Computed values

According to HSE06, Lu2CdTe4 (Fd-3m) has a computed electronic band gap of 0.68 eV. At the GGA-PBEsol level, MoBe3B2 (P6/mmm) shows a computed electronic band gap of 0.00 eV. According to HSE06, AlGeP (Imm2) has a computed electronic band gap of 1.63 eV. At the HSE06 level, Ac2ZnO4 (P4/nmm) shows a computed electronic band gap of 2.95 eV. According to r²SCAN+rVV10, Cs3Rb(O2)2 (C2) has a computed electronic band gap of 2.30 eV. According to r²SCAN, ScRh3H4 (Pm-3m) has a computed electronic band gap of 0.00 eV. At the HSE06 level, AuInSnTe4 (I-4) shows a computed electronic band gap of 0.71 eV. At the DD-r²SCANH with spin-orbit coupling level, AcBr2Cl (Cmcm) shows a computed electronic band gap of 5.91 eV.